Simulation summary

## Ti2SiGe(100) slab [No. 12], d_slab = 8.7 Å
LDA results
remark: doubtful: it includes the strain energy of another functional's geometry
surface energy σ: 1.4 J m-2

## Ta2Mo [Fmmm], (001) surface, 6.8 Å film
GGA-PBE results
surface energy σ: 2.6 J m-2

## Al2CS(11-20) slab [No. 160], d_slab = 5.2 Å
PBEsol+D3(BJ) results
remark: doubtful: it includes the strain energy of another functional's geometry
surface energy σ: 1.7 J m-2

## PtPdGeSi(100) slab [No. 31], d_slab = 5.4 Å
LDA results
remark: doubtful: it includes the strain energy of another functional's geometry
surface energy σ: 1.5 J m-2

## Zr2TiN3(10-10) slab [No. 164], d_slab = 8.2 Å
GGA-PBE results
remark: doubtful: it includes the strain energy of another functional's geometry
surface energy σ: 2.6 J m-2

## WMo4 [I4/m], (110) surface, 14.8 Å film
LDA results
surface energy σ: 3.6 J m-2

## Sn2CGe(11-20) slab [No. 156], d_slab = 5.9 Å
GGA-PBEsol results
remark: doubtful: it includes the strain energy of another functional's geometry
surface energy σ: 0.4 J m-2

## CaZn2As2 [P-3m1], (11-20) surface, 8.4 Å film
revPBE+D3(BJ) results
surface energy σ: 1.2 J m-2

## InGaAl2P4(010) slab [No. 8], d_slab = 9.8 Å
LAK results
remark: doubtful: it includes the strain energy of another functional's geometry
surface energy σ: 0.9 J m-2

## L12 Pd3Fe(111) slab, d_slab = 6.6 Å
CHGNet 0.3.0 (machine-learned potential) results
surface energy σ: 0.9 J m-2

## AlBNSb(11-20) slab [No. 156], d_slab = 5.1 Å
r²SCAN+rVV10 results
remark: doubtful: it includes the strain energy of another functional's geometry
surface energy σ: 0.6 J m-2

## Hf3Zr2N5(010) slab [No. 71], d_slab = 9.0 Å
PET-OMAD-S (machine-learned potential) results
surface energy σ: 1.4 J m-2

## MgZnO2(110) slab [No. 123], d_slab = 12.7 Å
GGA-PBEsol results
surface energy σ: 0.9 J m-2

## TaVH(010) slab [No. 43], d_slab = 6.8 Å
LDA results
remark: doubtful: it includes the strain energy of another functional's geometry
surface energy σ: 2.5 J m-2

## fluorite-type SrF2(111) slab, d_slab = 13.5 Å
PET-MAD-S 1.6+D3(BJ) (machine-learned potential) results
surface energy σ: 0.5 J m-2
lab value: surface energy 0.43 J/m² (single crystal, (111) face, cleavage)

## GaAlAsSb(11-20) slab [No. 156], d_slab = 8.4 Å
GGA-PBE results
surface energy σ: 0.4 J m-2

## GeSiO4 [P21/c], (010) surface, 6.6 Å film
revPBE+D3 results
remark: doubtful: it includes the strain energy of another functional's geometry
surface energy σ: 1.3 J m-2

## WC-type NbN(11-20) slab, d_slab = 5.9 Å
rVV10 results
remark: doubtful: it includes the strain energy of another functional's geometry
surface energy σ: 3.1 J m-2

## Na3PSe4 [P-421c], (100) surface, 11.1 Å film
MACE-MPA-0+D3(BJ) (machine-learned potential) results
surface energy σ: 0.5 J m-2

## CeFeSi(100) slab [No. 129], d_slab = 10.0 Å
GGA-PBEsol results
surface energy σ: 1.6 J m-2

## CoCuGe2(100) slab [No. 31], d_slab = 3.5 Å
PET-OMat-S (machine-learned potential) results
surface energy σ: 1.1 J m-2

## WSnO4(100) slab [No. 65], d_slab = 10.2 Å
RPBE results
remark: doubtful: it includes the strain energy of another functional's geometry
surface energy σ: 0.6 J m-2

## zinc-blende TaC(110) slab, d_slab = 5.0 Å
GGA-PBEsol results
remark: doubtful: it includes the strain energy of another functional's geometry
surface energy σ: 2.5 J m-2
lab value: TaC (phase not stated): mean surface energy 1.29 J/m² (1373 K)

## Pt(111) slab [No. 225], d_slab = 15.9 Å
GGA-PBE results
remark: doubtful: it includes the strain energy of another functional's geometry
surface energy σ: 1.5 J m-2
lab value: Pt (Fm-3m): mean surface energy 2.28 J/m² (polycrystal)